First-principles data

compound, space group, case, method, remark, result
CaCu2Sn2, C2/m, -1.5% uniaxial strain along [001], r2SCAN, -, "N(E) within ~0.2 eV of EF 0.362 states/eV per atom; strain energy 1.430 meV per atom; σ (uniaxial, tension positive) -1.445 GPa"
YHfN2, "R-3m, rhombohedral", -, MS-PBEl, -, N(E) within ~0.2 eV of EF 0.215 states/eV per atom; mean Fermi speed 9.087 10⁵ m/s
Mg2BN2Br, "C2/c, monoclinic", at 8 GPa, LAK, -, cell volume per atom 14.1 Å³/atom
Hf5Au, P4/mmm, -, PBEsol, -, cell volume per atom 20.6 Å³/atom
Cu3In, "Pm-3m, cubic", -, r2SCAN, -, λ 0.339; electron mean free path λ (300 K) 15.36 nm
GaAlB2P4, Amm2, -, PBEsol, -, polycrystalline longitudinal sound velocity 8.284 km s⁻¹; transverse acoustic velocity vT in polycrystalline form 4.939 km s⁻¹; Debye temperature from elastic constants 651.7 K
In5P3As2, "I-4m2, tetragonal", -, PBEsol+D3(BJ), doubtful: it includes the strain energy of another functional's geometry, ΔEf -0.14 eV atom⁻¹
BaRhIrAl2, I-4m2, on the lattice of BaRhIrSn2, PBEsol, -, ρph(300 K) in the ab plane 39.24 μΩ·cm; phonon contribution to the c-axis resistivity at 300 K 86.46 μΩ·cm; λ 0.366; electron mean free path λ (300 K) 8.142 nm